First-principles data

amorphous Ga-Zn-O with Ga:Zn = 5:1, Ga atom (neighbours O at 1.79, 1.82, 1.89 and 1.90 Å; nearest metal Ga at 2.89 Å; 4.72 Å from the defect) at an O vacancy (charge +1; the missing O was bonded to 3 Ga; nearest metals Ga at 1.6 Å, Ga at 2.7 Å, Ga at 2.8 Å, Ga at 3.1 Å and Ga at 3.4 Å); HSE06 on r2SCAN geometries (remark: not checked against measurements; a learned potential made the glass; this method's Ga and In couplings were 30 to 70% too small in two measured radicals; the isotropic part lacks core polarization; this form is never the stable one in HSE06); ⁶⁹Ga isotropic hyperfine coupling constant: 19.4 MHz; ⁶⁹Ga hyperfine tensor eigenvalue closest to zero: 18.7 MHz; ⁶⁹Ga hyperfine principal value (intermediate in magnitude): 18.9 MHz; ⁶⁹Ga hyperfine tensor eigenvalue of greatest magnitude: 20.7 MHz
Ga2O3 in the amorphous state, Ga atom (neighbours O at 1.85, 1.88, 1.92, 1.92 and 2.09 Å; nearest metal Ga at 2.88 Å; 4.54 Å from the defect) at an O vacancy (charge +1; the missing O was bonded to 2 Ga; nearest metals Ga at 1.7 Å, Ga at 1.9 Å, Ga at 3.0 Å, Ga at 3.5 Å and Ga at 3.6 Å); HSE06 on r2SCAN geometries (remark: not checked against measurements; a learned potential made the glass; this method's Ga and In couplings were 30 to 70% too small in two measured radicals; the isotropic part lacks core polarization; this form is never the stable one in HSE06); ⁶⁹Ga isotropic hyperfine coupling constant: 18.3 MHz; ⁶⁹Ga hyperfine tensor eigenvalue closest to zero: 17.2 MHz; ⁶⁹Ga hyperfine principal value (intermediate in magnitude): 17.5 MHz; ⁶⁹Ga hyperfine tensor eigenvalue of greatest magnitude: 20.3 MHz
amorphous phase of In-Ga-Zn-O with 1:3:6 cation stoichiometry, Ga atom (neighbours O at 1.83, 1.87 and 1.88 Å; nearest metal Ga at 2.90 Å; 4.12 Å from the defect) with the most spin in its sphere at an O vacancy holding one H (charge 0; as H on metal; the missing O was bonded to 1 Ga and 3 Zn; nearest metals Ga at 1.8 Å, Zn at 1.9 Å, Zn at 2.2 Å, Zn at 2.7 Å and Zn at 3.3 Å); HSE06 on r2SCAN geometries (remark: not checked against measurements; a learned potential made the glass; this method's Ga and In couplings were 30 to 70% too small in two measured radicals; the isotropic part lacks core polarization; this form is never the stable one in HSE06); ⁶⁹Ga isotropic hyperfine coupling constant: 2553 MHz; ⁶⁹Ga hyperfine tensor eigenvalue closest to zero: 2470 MHz; ⁶⁹Ga hyperfine principal value (intermediate in magnitude): 2471 MHz; ⁶⁹Ga hyperfine tensor eigenvalue of greatest magnitude: 2718 MHz
amorphous Ga-Zn-O with Ga:Zn = 2:1, Ga atom (neighbours O at 1.86, 1.88 and 1.91 Å; nearest metal Zn at 2.81 Å; 1.92 Å from the defect) with the most spin in its sphere at an O vacancy (charge +1; the missing O was bonded to 2 Ga and 1 Zn; nearest metals Ga at 1.9 Å, Zn at 2.3 Å, Ga at 2.4 Å, Ga at 2.9 Å and Ga at 3.3 Å); r2SCAN meta-GGA (remark: not checked against measurements; a learned potential made the glass; this method's Ga and In couplings were 30 to 70% too small in two measured radicals; the isotropic part lacks core polarization; this form is never the stable one in HSE06); ⁶⁹Ga isotropic hyperfine coupling constant: 2579 MHz; ⁶⁹Ga hyperfine tensor eigenvalue closest to zero: 2507 MHz; ⁶⁹Ga hyperfine principal value (intermediate in magnitude): 2510 MHz; ⁶⁹Ga hyperfine tensor eigenvalue of greatest magnitude: 2720 MHz
amorphous In-Ga oxide (In:Ga = 1:1), Ga atom (neighbours O at 1.86, 1.89 and 1.91 Å; nearest metal Ga at 3.13 Å; 1.99 Å from the defect) with the most spin in its sphere at an O vacancy (charge +1; the missing O was bonded to 3 Ga; nearest metals Ga at 2.0 Å, Ga at 2.0 Å, Ga at 2.4 Å, In at 3.4 Å and Ga at 3.7 Å); r2SCAN meta-GGA (remark: not checked against measurements; a learned potential made the glass; it may ionize in a larger cell; this method's Ga and In couplings were 30 to 70% too small in two measured radicals; the isotropic part lacks core polarization; this form is never the stable one in HSE06); ⁶⁹Ga isotropic hyperfine coupling constant: 3431 MHz; ⁶⁹Ga hyperfine tensor eigenvalue closest to zero: 3359 MHz; ⁶⁹Ga hyperfine principal value (intermediate in magnitude): 3360 MHz; ⁶⁹Ga hyperfine tensor eigenvalue of greatest magnitude: 3572 MHz
amorphous Ga-Zn-O with Ga:Zn = 1:5, Ga atom (neighbours O at 1.82, 1.85 and 1.86 Å; nearest metal Ga at 2.90 Å; 2.0 Å from the defect) with the most spin in its sphere at an O vacancy (charge +1; the missing O was bonded to 2 Ga and 1 Zn; nearest metals Ga at 1.8 Å, Ga at 2.0 Å, Zn at 2.6 Å, Zn at 3.0 Å and Zn at 3.4 Å); HSE06 on r2SCAN geometries (remark: not checked against measurements; a learned potential made the glass; this method's Ga and In couplings were 30 to 70% too small in two measured radicals; the isotropic part lacks core polarization; this form is never the stable one in HSE06); ⁶⁹Ga isotropic hyperfine coupling constant: 803 MHz; ⁶⁹Ga hyperfine tensor eigenvalue closest to zero: 749 MHz; ⁶⁹Ga hyperfine principal value (intermediate in magnitude): 750 MHz; ⁶⁹Ga hyperfine tensor eigenvalue of greatest magnitude: 910 MHz
amorphous phase of In-Ga-Zn-O with 2:1:3 cation stoichiometry, Ga atom (neighbours O at 1.78, 1.84 and 1.91 Å; nearest metal In at 3.01 Å; 2.72 Å from the defect) with the most spin in its sphere at an O vacancy (charge +1; the missing O was bonded to 2 In, 1 Ga and 1 Zn; nearest metals In at 2.4 Å, In at 2.4 Å, Zn at 2.5 Å, Ga at 2.7 Å and Ga at 3.2 Å); HSE06 on r2SCAN geometries (remark: not checked against measurements; a learned potential made the glass; it may ionize in a larger cell; this method's Ga and In couplings were 30 to 70% too small in two measured radicals; the isotropic part lacks core polarization; this form is never the stable one in HSE06); ⁶⁹Ga isotropic hyperfine coupling constant: 838 MHz; ⁶⁹Ga hyperfine tensor eigenvalue closest to zero: 791 MHz; ⁶⁹Ga hyperfine principal value (intermediate in magnitude): 798 MHz; ⁶⁹Ga hyperfine tensor eigenvalue of greatest magnitude: 926 MHz
amorphous In-Ga-Zn oxide (In:Ga:Zn = 3:2:1), Ga atom (neighbours O at 1.80, 1.89 and 1.90 Å; nearest metal Zn at 2.66 Å; 1.83 Å from the defect) with the most spin in its sphere at an O vacancy holding one H (charge 0; as H on metal; the missing O was bonded to 1 Ga and 3 Zn; nearest metals Zn at 1.7 Å, Ga at 1.8 Å, Zn at 2.0 Å, In at 3.2 Å and Ga at 3.5 Å); HSE06 on r2SCAN geometries (remark: not checked against measurements; a learned potential made the glass; this method's Ga and In couplings were 30 to 70% too small in two measured radicals; the isotropic part lacks core polarization; this form is never the stable one in HSE06); ⁶⁹Ga isotropic hyperfine coupling constant: 1695 MHz; ⁶⁹Ga hyperfine tensor eigenvalue closest to zero: 1616 MHz; ⁶⁹Ga hyperfine principal value (intermediate in magnitude): 1620 MHz; ⁶⁹Ga hyperfine tensor eigenvalue of greatest magnitude: 1850 MHz
a-InGaZnO4 (cooling rate 3 K/ps), Ga atom (neighbours O at 1.81, 1.85 and 1.88 Å; nearest metal Ga at 2.55 Å; 1.89 Å from the defect) with the most spin in its sphere at an O vacancy (charge +1; the missing O was bonded to 3 Ga; nearest metals Ga at 1.9 Å, Ga at 1.9 Å, Ga at 2.2 Å, Ga at 2.9 Å and Zn at 3.4 Å); LAK on r2SCAN geometries (remark: not checked against measurements; a learned potential made the glass; the isotropic part lacks core polarization; this form is never the stable one in HSE06); ⁶⁹Ga isotropic hyperfine coupling constant: 1427 MHz; ⁶⁹Ga hyperfine tensor eigenvalue closest to zero: 1339 MHz; ⁶⁹Ga hyperfine principal value (intermediate in magnitude): 1343 MHz; ⁶⁹Ga hyperfine tensor eigenvalue of greatest magnitude: 1599 MHz
amorphous In-Ga-O with In:Ga = 2:1, Ga atom (neighbours O at 1.86, 1.86, 1.86 and 2.15 Å; nearest metal Ga at 2.88 Å; 1.82 Å from the defect) at an O vacancy (charge +1; the missing O was bonded to 2 In and 2 Ga; nearest metals Ga at 1.8 Å, Ga at 1.9 Å, In at 2.6 Å, In at 2.9 Å and Ga at 3.4 Å); HSE06 on r2SCAN geometries (remark: not checked against measurements; a learned potential made the glass; this method's Ga and In couplings were 30 to 70% too small in two measured radicals; the isotropic part lacks core polarization; this form is never the stable one in HSE06); ⁶⁹Ga isotropic hyperfine coupling constant: 327 MHz; ⁶⁹Ga hyperfine tensor eigenvalue closest to zero: 298 MHz; ⁶⁹Ga hyperfine principal value (intermediate in magnitude): 299 MHz; ⁶⁹Ga hyperfine tensor eigenvalue of greatest magnitude: 383 MHz
amorphous phase of In-Ga-Zn-O with 4:2:3 cation stoichiometry, Ga atom (neighbours O at 1.81, 1.82, 1.85 and 1.89 Å; nearest metal Ga at 2.99 Å; 2.25 Å from the defect) at interstitial H (charge 0; as H on metal; nearest metals In at 2.0 Å, In at 2.2 Å, Ga at 2.3 Å, In at 2.5 Å and In at 3.3 Å); r2SCAN meta-GGA (remark: a learned potential made the glass; this method's Ga and In couplings were 30 to 70% too small in two measured radicals; the isotropic part lacks core polarization; this form is never the stable one in HSE06); ⁶⁹Ga isotropic hyperfine coupling constant: -40.1 MHz; ⁶⁹Ga hyperfine tensor eigenvalue closest to zero: -38.3 MHz; ⁶⁹Ga hyperfine principal value (intermediate in magnitude): -40.1 MHz; ⁶⁹Ga hyperfine tensor eigenvalue of greatest magnitude: -41.9 MHz
amorphous phase of In-Ga-Zn-O with 1:4:1 cation stoichiometry, Ga atom (neighbours O at 1.82, 1.86, 1.88 and 1.88 Å; nearest metal Ga at 2.82 Å; 4.3 Å from the defect) at an O vacancy (charge +1; the missing O was bonded to 1 In and 3 Ga; nearest metals Ga at 1.8 Å, Ga at 2.1 Å, Ga at 2.5 Å, In at 2.5 Å and Ga at 3.2 Å); HSE06 on r2SCAN geometries (remark: not checked against measurements; a learned potential made the glass; this method's Ga and In couplings were 30 to 70% too small in two measured radicals; the isotropic part lacks core polarization; this form is never the stable one in HSE06); ⁶⁹Ga isotropic hyperfine coupling constant: 23.7 MHz; ⁶⁹Ga hyperfine tensor eigenvalue closest to zero: 22.5 MHz; ⁶⁹Ga hyperfine principal value (intermediate in magnitude): 22.8 MHz; ⁶⁹Ga hyperfine tensor eigenvalue of greatest magnitude: 25.8 MHz